Computed values

When an intermediate of the gas-phase ligand exchange ScCp2Cl + AlH3 → ScHCp2 + AlH2Cl (S = 0, new bonds formed and old bonds not yet broken) is calculated with ωB97X-D3(BJ), the distance between the Al and Cl atoms that become bonded in the reaction is 2.27 Å and the Mayer bond order of the Al–Cl bond formed in the reaction is 0.66.
When the reactant-side complex (gas-phase ligand exchange, WOCl4 + AlH(CH3)2 → WH(O)Cl3 + Al(CH3)2Cl) (S = 0) is calculated with ωB97X-D3(BJ), the distance between the Al and Cl atoms that become bonded in the reaction is 3.55 Å and the Mayer bond order of the Al–Cl bond formed in the reaction is 0.00.
We ran ωB97X-D3(BJ) on the protonolysis reaction Al(CH3)2Cl(g) + CH3OH(g) → Al(CH3O)(CH3)2(g) + HCl(g) and found that its r(Al–Cl) of the reacting bond in the first reactant is 2.11 Å, its Al-Cl Mayer BO (reacting bond, reactant 1) is 1.14, its first reactant's Hirshfeld charge on aluminum is 0.58 e, its internuclear distance of the reacting H–O bond in the second reactant is 0.96 Å and its Mayer bond index for the H-O bond that reacts in the second reactant is 0.98.
We ran ωB97X-D3(BJ) on the complex of TaHCl4 with AlH2Cl formed when TaCl5 and AlH3 exchange ligands in the gas phase (S = 0) and found that its distance between the Al and Cl atoms that become bonded in the reaction is 2.10 Å and its Mayer bond order of the Al–Cl bond formed in the reaction is 1.18.
When the entrance complex for the Al(CH3)2 + SiH3Cl abstraction channel of the gas-phase Al(CH3)2Cl + SiH3 reaction (total electron spin 1/2) is calculated with ωB97X-D3(BJ), the length of the Al–Cl bond that is cleaved in the reaction is 2.14 Å, the Al-Cl Mayer bond order (bond broken by the reaction) is 1.04, the distance between the Si and Cl atoms that become bonded in the reaction is 3.34 Å and the Mayer bond order of the Si–Cl bond formed in the reaction is 0.08.
We ran ωB97X-D3(BJ) on the protonolysis reaction Al(CH3)2Cl(g) + HCOOH(g) → Al(HCOO)(CH3)2(g) + HCl(g) and found that its r(Al–Cl) of the reacting bond in the first reactant is 2.11 Å, its Al-Cl Mayer BO (reacting bond, reactant 1) is 1.14, its first reactant's Hirshfeld charge on aluminum is 0.58 e, its internuclear distance of the reacting H–O bond in the second reactant is 0.97 Å and its Mayer bond index for the H-O bond that reacts in the second reactant is 0.95.
We ran ωB97X-D3(BJ) on the ligand redistribution AlH(CH3)2(g) + SiH2Cl2(g) → Al(CH3)2Cl(g) + SiH3Cl(g) and found that its newly formed Al–Cl bond distance in product 1 is 2.11 Å, its Mayer's bond order for the new aluminum-chlorine bond in the first-listed product is 1.14, its q_Hirshfeld(Al) in product 1 is 0.58 e, its newly formed Si–H bond distance in product 2 is 1.48 Å, its second-product Mayer bond order for the newly created Si–H bond is 0.95 and its Hirshfeld charge of the silicon atom in the second product is 0.34 e.
When the reactant-side complex (gas-phase ligand exchange, AlCl3 + AlH(CH3)2 → AlHCl2 + Al(CH3)2Cl) (S = 0) is calculated with ωB97X-D3(BJ), the length of the Al–Cl bond that is cleaved in the reaction is 2.24 Å, the Al-Cl Mayer bond order (bond broken by the reaction) is 0.73, the length of the Al–H bond that is cleaved in the reaction is 1.57 Å, the Al-H Mayer bond order (bond broken by the reaction) is 0.96, the distance between the Al and H atoms that become bonded in the reaction is 3.87 Å and the Mayer bond order of the Al–H bond formed in the reaction is 0.00.
When gaseous AlCl(NHtBu) (name: (tert-butylamido)chloroaluminium) is calculated with ωB97X-D3(BJ), the r(Al-Cl) is 2.121 Å, the r(Al-N) is 1.771 Å and the angle Cl-Al-N is 114 °.
We ran ωB97X-D3(BJ) on an intermediate in the gas-phase ligand-exchange reaction Al(CH3)2Cl + Al(C2H5)3 → Al(C2H5)(CH3)2 + Al(C2H5)2Cl (S = 0, new bonds formed and old bonds not yet broken) and found that its distance between the Al and Cl atoms that become bonded in the reaction is 2.31 Å and its Mayer bond order of the Al–Cl bond formed in the reaction is 0.59.
We ran ωB97X-D3(BJ) on an intermediate in the gas-phase ligand-exchange reaction NbCl5 + Al(C2H5)3 → Nb(C2H5)Cl4 + Al(C2H5)2Cl (S = 0, new bonds formed and old bonds not yet broken) and found that its distance between the Al and Cl atoms that become bonded in the reaction is 2.25 Å and its Mayer bond order of the Al–Cl bond formed in the reaction is 0.60.
We ran ωB97X-D3(BJ) on gaseous AlCl2(OCH2CF3)⁺ (doublet, cation of: dichloro(2,2,2-trifluoroethoxo)aluminium) and found that its r(Al-Cl) (center to ligand) is 2.032 Å, its r(Al-O) is 1.923 Å, its angle Cl-Al-Cl is 140 °, its minimum bond angle θ(Cl–Al–O) is 102 ° and its max. bond angle Cl-Al-O is 108 °.